First-principles data

Within r²SCAN, barium bismuth oxyborate (space group P2_1/m) (evaluated at temperature T = 300 K) is found to have a cubic anharmonicity of the forces at classical thermal amplitudes as a percentage of the harmonic term of 14, a 100 × τ_4ph⁻¹/τ_total⁻¹ for heat-carrying modes of 19 and a wave-like tunneling share of κL in percent of 9. Within r²SCAN+U, NiCr2GeO6 (space group R3) is found to have an rms displacement of O along c at 298 K of 0.065 Å and an O RMS displacement ⊥ c at 298 K of 0.061 Å. Within r²SCAN+U and HSE06, Ca3Fe2Ge3O12 (space group Ia-3d) is found to have a strongest infrared line wavenumber of 681 cm⁻¹, an IR intensity of the most intense mode of 3271 km/mol, a total infrared absorption intensity of 15223 km/mol and a highest polar LO phonon frequency of 800 cm⁻¹. TlGdS2 (space group R-3m) was studied in r²SCAN+rVV10, where its one-dimensional rms displacement of Tl atoms at 0 K equals 0.045 Å, its one-dimensional rms displacement of Gd atoms at 0 K equals 0.035 Å and its one-dimensional rms displacement of S atoms at 0 K equals 0.053 Å. Within r²SCAN, SrVO3Cl (space group Pnma) (evaluated at temperature T = 300 K) is found to have a κL along a of 1.4 W/m-K, a κL along b of 4.2 W/m-K and a κ_lat (c axis) of 1.5 W/m-K. Within r²SCAN, Ir2O2F3 (space group C2/c) is found to have a phonon band center of 363 cm⁻¹, a ΘD from the first moment of the phonon DOS of 696 K, a largest phonon band gap of 89 cm⁻¹, a zero-point vibrational energy of 67.5 meV per atom and a specific heat at constant volume at 298 K of 0.280 J/(g K). Within r²SCAN, La2NSeF (space group C2/m) is found to have a La phonon band center of 128 cm⁻¹, a N phonon band center of 410 cm⁻¹, a Se phonon band center of 115 cm⁻¹ and a F phonon band center of 260 cm⁻¹. Sr2H3I (space group P-3m1) was studied in r²SCAN, where its maximum phonon wavenumber equals 1024 cm⁻¹, its highest LO phonon frequency at Γ equals 1024 cm⁻¹, its phonon band center equals 442 cm⁻¹, its ΘD from the first moment of the phonon DOS equals 848 K, its largest phonon band gap equals 284 cm⁻¹ and its zero-point vibrational energy equals 82.2 meV per atom.